DFT results

Compound & System & Functional & Remark & Principal ²⁷Al hyperfine coupling of smallest magnitude [MHz] & Intermediate-magnitude principal value of the ²⁷Al hyperfine tensor [MHz] & Principal ²⁷Al hyperfine coupling of largest magnitude [MHz] \\
\hline
aluminium nitride & Ga_Al–O_N complex, charge 0, spin 1/2, about Cs symmetry, nucleus: Al with 4 N at 1.89 to 1.90 Å, 5.34 Å from the atom with the most spin, mean of 2 alike & HSE06 & this charge is never the stable one; the isotropic part lacks core polarization & 6.80 & 7.01 & 8.09 \\
corundum (aluminium oxide) & Ga_Al–Ga_Al complex, charge +1, spin 1/2, about C1 symmetry, nucleus: Al with 6 O at 1.84 to 1.96 Å, 1.91 Å from the atom with the most spin & HSE06 & the isotropic part lacks core polarization & -13.2 & -15.9 & -16.1 \\